First-principles data

crystal, space group, case, theory, remark, result, lab value
Au2GeBi2, P-1, "(110) slab, 7.7 Å thick film", HSE12s, -, density of states within about 0.2 eV of the Fermi level 0.328 states/eV per atom, -
titanium niobium cobalt silicide Ti3NbCo4Si4, Pm, -, DFT (PBEsol), -, volume 14 Å³ per atom, -
barium nickel oxide Ba3NiO4, R-3c, "tin incorporated on the nickel sublattice, 1 of 4 replaced", optB88-vdW, doubtful: it includes the strain energy of another functional's geometry, substitution energy -0.4 eV, -
Mn2FeCo5Ni12 intermetallic, Pm, -, DFT (PBEsol), -, magnetic moment 1.2 μB per atom, -
ferroelectric LiTaO3, R3c, "Co substituting for Ta, 1 in 8", B1WC, doubtful, theoretical widest gap near the Fermi level 1.535 eV; theoretical gap between filled and empty levels 1.535 eV, undoped LiTaO3 (R3c): band gap = 4.8 eV
MgWPd6 intermetallic, P4/mmm, -, r²SCAN+D3(BJ), -, density of states within about 0.4 eV of the Fermi level 0.398 states/eV per atom, -
CsCaSbBr6, P312, "As substituting for Sb, 25% As", HSEsol, -, theoretical widest gap near the Fermi level 3.876 eV; theoretical gap between filled and empty levels 3.876 eV, -
Ta2Ni3 intermetallic, P4/nmm, -, HSE06 hybrid DFT, -, theoretical band gap 0.0 eV, -
Ti3S5Te, P31m, -, PET-OMat-S (machine-learned potential), doubtful: it includes the strain energy of another functional's geometry, formation energy -1.2 eV per atom, -
lanthanum indium oxide La5In3O, Fmmm, "zinc incorporated on the indium sublattice (9-fold site), 1 of 12 replaced", HSE06 hybrid DFT, "doubtful: the average over energy may be far from the value at the Fermi level itself, and can even change the other way", density of states within about 0.4 eV of the Fermi level 0.654 states/eV per atom, -
lithium cadmium antimonide Li2CdSb, Fm-3m, "(110) slab, 4.7 Å thick film", DFT-LDA, -, density of states within about 0.2 eV of the Fermi level 0.350 states/eV per atom, -
GaSBr, Pmn21, "2D sheet, 1-layer-thick film", HISS+SOC, -, theoretical smallest direct gap 4.239 eV, -